Compound & Case & Method & Remark & Result \\
\hline
amorphous indium-gallium oxide (1:2 In:Ga) & In atom (bonded to 6 O; 3.62 Å from the defect) at an O vacancy (charge +2; the missing O was bonded to 1 In and 2 Ga; nearest metals In at 2.4 Å, Ga at 2.5 Å, Ga at 2.6 Å, Ga at 2.8 Å and Ga at 3.2 Å) & LAK on r2SCAN geometries & such values missed their lab check, which had only other elements; a learned potential made the glass; includes a lasting rearrangement of the glass & quadrupole coupling C_Q of ¹¹⁵In 226 MHz \\
amorphous indium-gallium oxide (2:1 In:Ga) & In atom (bonded to 5 O; 3.58 Å from the defect) at interstitial H (charge -1; as a hydroxyl; nearest metals Ga at 2.3 Å, Ga at 2.4 Å, In at 2.6 Å, In at 2.8 Å and Ga at 3.0 Å) & HSE06 on r2SCAN geometries & such values missed their lab check, which had only other elements; a learned potential made the glass; it may ionize in a larger cell; metals trap two of the electrons, and in HSE06 such forms are almost never as stable as charge +1; includes a lasting rearrangement of the glass & quadrupole coupling C_Q of ¹¹⁵In 305 MHz \\
amorphous indium-gallium oxide (3:1 In:Ga) & In atom (bonded to 6 O; 3.92 Å from the defect) at an O vacancy (charge +2; the missing O was bonded to 2 In and 1 Ga; nearest metals Ga at 2.3 Å, In at 2.5 Å, In at 2.5 Å, Ga at 2.6 Å and In at 2.9 Å) & HSE06 on r2SCAN geometries & such values missed their lab check, which had only other elements; a learned potential made the glass & quadrupole coupling C_Q of ¹¹⁵In -187 MHz \\
amorphous indium-gallium oxide (1:1 In:Ga) & In atom (with a share of the trapped electrons; neighbours O at 2.17, 2.18, 2.19 and 2.30 Å; nearest metal In at 2.87 Å; 2.07 Å from the defect) at an O vacancy holding one H (charge -1; as H on metal; the missing O was bonded to 4 In; nearest metals In at 2.0 Å, In at 2.1 Å, In at 2.3 Å, In at 2.4 Å and In at 3.8 Å) & DFT (r2SCAN) & such values missed their lab check, which had only other elements; a learned potential made the glass; it may ionize in a larger cell; metals trap two of the electrons, and in HSE06 such forms are almost never as stable as charge +1 & quadrupole coupling C_Q of ¹¹⁵In 345 MHz; field-gradient asymmetry η 0.57 \\